{"formula": "InCuPI", "sg": "I212121", "case": "zinc-for-copper substitution, Zn doping level: 25%", "xc": "DFT-PBE", "lattice constant a [Å]": 5.892, "lattice constant b [Å]": 6.161, "lattice constant c [Å]": 12.77, "mean distance from the doped site to its 2 nearest neighbours [Å]": 2.341, "change in volume per atom [%]": 3.058}
{"formula": "Al5ScN6", "sg": "R3", "case": "carbon-for-nitrogen substitution (site 4 of 4), 1 out of 12", "xc": "DFT-PBE", "lattice constant a [Å]": 5.624, "lattice constant c [Å]": 14.95, "mean distance from the doped site to its 4 nearest neighbours [Å]": 2.042, "change in volume per atom [%]": 1.092}
{"formula": "Ga3PAsSb", "sg": "Cm", "xc": "DFT-PBE", "lattice constant a [Å]": 13.64, "lattice constant b [Å]": 4.115, "lattice constant c [Å]": 5.815, "density [g/cm³]": 4.914, "mean distance to the nearest neighbour [Å]": 2.456, "β of the conventional cell [°]": 115.2}
{"formula": "ZrHf", "sg": "R-3m", "xc": "DFT-PBE", "lattice constant a [Å]": 3.187, "lattice constant c [Å]": 15.62}
{"formula": "Sn7Ge3Si2", "sg": "P3m1", "xc": "DFT-PBE", "lattice constant a [Å]": 4.414, "lattice constant c [Å]": 21.65}
{"formula": "Sb4S3Te3", "sg": "C2/m", "xc": "PBE+D3(BJ)", "lattice constant a [Å]": 19.28, "lattice constant b [Å]": 4.080, "lattice constant c [Å]": 7.057, "density [g/cm³]": 5.812, "mean distance to the nearest neighbour [Å]": 2.796, "β of the conventional cell [°]": 96.16}
{"formula": "ZnCu5S4Te2", "sg": "P3m1", "xc": "DFT-PBE", "lattice constant a [Å]": 3.849, "lattice constant c [Å]": 19.69}
{"formula": "WNbSe2Te2", "sg": "P-6m2", "case": "antimony-for-tellurium substitution, Sb doping level: 12.5%", "xc": "r²SCAN+D3(BJ)", "lattice constant a [Å]": 3.398, "lattice constant c [Å]": 14.02, "mean distance from the doped site to its 3 nearest neighbours [Å]": 2.894, "change in volume per atom [%]": -1.089}
{"formula": "TaNb2CN2", "sg": "P3m1", "case": "Sn substituting for Nb (next to 3 C and 3 N), 1 in 8", "xc": "DFT-PBE", "lattice constant a [Å]": 3.010, "lattice constant c [Å]": 8.697, "mean distance from the doped site to its 6 nearest neighbours [Å]": 2.425, "change in volume per atom [%]": 2.224}
{"formula": "GeSi2", "sg": "Cm", "xc": "DFT-PBE", "lattice constant a [Å]": 14.61, "lattice constant b [Å]": 3.921, "lattice constant c [Å]": 9.374}
{"formula": "GaN", "case": "(110) film, about 11 Å thick", "xc": "DFT-PBEsol", "lattice constant a [Å]": 3.179, "lattice constant b [Å]": 4.496, "mean distance to the nearest neighbour [Å]": 1.913, "height between the outermost atoms [Å]": 9.628}
{"formula": "cubic zinc indium sulfide", "sg": "Fd-3m", "experiment": "a = 10.59 Å (spinel, prepared at 40 kbar and 670 K, quenched)", "xc": "DFT-PBE", "lattice constant a [Å]": 10.74}